Calculated properties

| Crystal | Space group | System | Theory | Remark | Result |
|---|---|---|---|---|---|
| wurtzite GaN | P63mc | substitutional Au impurity at the Ga site (Au_Ga), Au doping level: 25% | TM | - | calculated gap between the highest occupied and lowest unoccupied levels 0.000 eV |
| Ge4SSe3 | Pm | substitutional Ga impurity at the Ge site (Ga_Ge) (site 3 of 4), Ga doping level: 25% | DFT (LDA) | - | calculated gap between the highest occupied and lowest unoccupied levels 0.000 eV |
| Cd4Hg2Se5Te | P3m1 | substitutional Ga impurity at the Hg site (Ga_Hg) (site 2 of 2), substitution level 1/6 | BLYP+D3 | - | calculated gap between the highest occupied and lowest unoccupied levels 0.000 eV |
| As5Ga2In6Sb3 | Cm | neutral Sb on the As site (Sb_As) (site 5 of 5), calculated in a cell of 32 atoms | DFT (LDA) | - | calculated gap between the highest occupied and lowest unoccupied levels 0.000 eV |
| NbO4V | Pmma | - | hybrid DFT (HSE06) | - | calculated gap between the highest occupied and lowest unoccupied levels 1.293 eV; largest atomic spin magnetic moment 1.772 Bohr magnetons |
| Al2MgO4 | I41/amd | substitutional Te impurity at the Al site (Te_Al), substitution level 1/8 | TASK | - | calculated gap between the highest occupied and lowest unoccupied levels 1.169 eV |
| Al3Np | Pm-3m | substitutional La impurity at the Np site (La_Np), substitution level 1/8 | DFT-PBEsol | doubtful: the moment doesn't fit the electron count, so bands are partly filled on this k-mesh | calculated gap between the highest occupied and lowest unoccupied levels 0.000 eV |
| GeS2 | Pc | substitutional Ir impurity at the Ge site (Ir_Ge) (site 5 of 6), substitution level 1/12 | DD-r²SCANH | - | calculated gap between the highest occupied and lowest unoccupied levels 1.905 eV; net spin magnetization integrated over the cell 1 Bohr magnetons; largest atomic spin magnetic moment 0.421 Bohr magnetons |
| Cu2HgSnS4 | I-42m | Ag substituting for Hg, 1 in 4 | DFT (r2SCAN) | - | calculated gap between the highest occupied and lowest unoccupied levels 0.000 eV |
| NbTe2 | - | substitutional In impurity at the Nb site (In_Nb) in a sheet, substitution level 1/12 | DFT-PBEsol | - | calculated gap between the highest occupied and lowest unoccupied levels 0.000 eV |
| CdSiP2 | I-42d | Fe substituting for Si, 1 in 8 | BLYP | - | calculated gap between the highest occupied and lowest unoccupied levels 0.271 eV |
| CdCs2F6Ni | Fm-3m | substitutional Al impurity at the Cd site (Al_Cd), substitution level 1/4 | HLE16 | not the ground state | calculated gap between the highest occupied and lowest unoccupied levels 0.000 eV |
| As2GaIn | I-42m | substitutional Pb impurity at the Ga site (Pb_Ga) (site 2 of 2), Pb doping level: 25% | hybrid DFT (HSE06) | - | calculated gap between the highest occupied and lowest unoccupied levels 0.000 eV |
| As3Ga3InP | Amm2 | substitutional Si impurity at the Ga site (Si_Ga) (next to 2 As and 2 P), substitution level 1/12 | BEEF-vdW | - | calculated gap between the highest occupied and lowest unoccupied levels 0.000 eV |
| Te8Ti3Zr | - | neutral Zr on the Ti site (Zr_Ti) in a sheet, calculated in a cell of 36 atoms | HISS | - | calculated gap between the highest occupied and lowest unoccupied levels 0.041 eV |
| InAlPSb | Cm | neutral P vacancy (site 1 of 4), 32-atom cell | DFT-PBEsol | - | calculated gap between the highest occupied and lowest unoccupied levels 0.000 eV |
| AlAsGa7P7 | Cm | neutral vacancy on the P sublattice (V_P) (site 6 of 7), calculated in a cell of 32 atoms | DFT (r2SCAN) | - | calculated gap between the highest occupied and lowest unoccupied levels 0.000 eV |
| NbTe4 | C2/c | substitutional Ba impurity at the Nb site (Ba_Nb), substitution level 1/6 | DFT (r2SCAN) | - | calculated gap between the highest occupied and lowest unoccupied levels 0.000 eV |
| MoS2Te6W3 | Pmm2 | substitutional Nb impurity at the W site (Nb_W) (site 3 of 3), substitution level 1/6 | rVV10 | - | calculated gap between the highest occupied and lowest unoccupied levels 0.000 eV |
| CdCu2S2Se2Si | C2 | substitutional Tl impurity at the Cd site (Tl_Cd), substitution level 1/4 | PBEsol+D3 | - | calculated gap between the highest occupied and lowest unoccupied levels 0.000 eV |
| Hf2S4Se2Sn | P3m1 | neutral Sn on the Hf site (Sn_Hf) (next to 3 S and 3 Se), calculated in a cell of 36 atoms | r²SCAN+D3(BJ) | - | calculated gap between the highest occupied and lowest unoccupied levels 0.041 eV |
| O8Si3Zn2 | C2/m | substitutional N impurity at the O site (N_O) (site 1 of 4), substitution level 1/24 | HISS | - | calculated gap between the highest occupied and lowest unoccupied levels 4.107 eV; net spin magnetization integrated over the cell 1 Bohr magnetons; largest atomic spin magnetic moment 0.709 Bohr magnetons |
| As2In6PSb3 | P3m1 | substitutional C impurity at the P site (C_P), substitution level 1/4 | r²SCAN+rVV10 | - | calculated gap between the highest occupied and lowest unoccupied levels 0.000 eV |
| CGe7 | Imm2 | neutral vacancy on the Ge sublattice (V_Ge) (site 1 of 7), calculated in a cell of 32 atoms | optPBE-vdW | - | calculated gap between the highest occupied and lowest unoccupied levels 0.000 eV |